First-principles data

Mn3NiSi4 in R3, #146; r2SCAN; mean atomic volume: 11.4 Å^3/atom
BaFe4O7 in P312, #149; r2SCAN+U; heat of formation: -1.98 eV atom⁻¹
Ca2CoVO5 in Ima2, #46; r2SCAN+U; magnetic moment per atom: 0.00 μ_B/atom
Fe2O3 in Imma; HSE06; heat of formation: -1.74 eV atom⁻¹ [expt.: Fe2O3 (R-3c): formation enthalpy = -824.2 kJ/mol]
LiSrAgTe2 in Pnma, #62; r2SCAN+rVV10; magnetic moment per atom: 0.00 μ_B/atom
spinel Cu2GeO4 in I41/amd, #141; PBEsol; heat of formation: -1.00 eV atom⁻¹
K6RuAs4 in P63mc, #186; r2SCAN; crystallographic density Dx: 2.87 g/cc; cohesive energy (E_coh): 2.55 eV atom⁻¹
NbRhGe in Pnma, #62; PBE; magnetic moment per atom: 0.00 μ_B/atom
double perovskite Sr2FeIrO6 in C2/m, #12; HSE06; heat of formation: -1.93 eV atom⁻¹
HfNb3Re4C2 in P4mm; r2SCAN; G: 158 GPa; Young's modulus E: 400 GPa
LiBaPdSi in P4/nmm, #129; r2SCAN; mean atomic volume: 28.4 Å^3/atom
HfTaFe4 in F-43m, #216, double counting: fixed, kelvin: 600; PBEsol+DMFT at 600 K with a fixed double counting, paramagnetic; calculated paramagnetic-phase band gap from dynamical mean-field theory: 0.0 eV; DFT+DMFT mass enhancement factor: 2.0; linear specific-heat coefficient γ (DMFT, per f.u.): 59.2 mJ/(mol K²); largest persistent on-site moment along one axis in the paramagnetic DMFT solution: 0.8 Bohr magnetons; highest DMFT-calculated instantaneous local moment along the quantization axis: 1.99 Bohr magnetons